DFT results

With r2SCAN+U, we obtain for PbCu3V2O8Cl2 in Ibam a nearest neighbours (V–O) of 1.69 Å, a nearest neighbours (Cu–O) of 1.94 Å, a nearest neighbours (Pb–O) of 2.61 Å and a nearest neighbours (Cu–Cl) of 2.77 Å.
With DFT-r2SCAN, we obtain for Pd13Se2 in P-1 a nearest neighbours (Pd–Se) of 2.41 Å and a nearest neighbours (Pd–Pd) of 2.71 Å.
With r2SCAN+rVV10, we obtain for RbKSe5 in Cm a nearest neighbours (Se–Se) of 2.37 Å, a nearest neighbours (K–Se) of 3.37 Å and a nearest neighbours (Rb–Se) of 3.39 Å.
Calculations on Mn2AlO6 in P-31m with r2SCAN+U yield a nearest neighbours (Mn–O) of 1.88 Å and a nearest neighbours (Al–O) of 1.93 Å.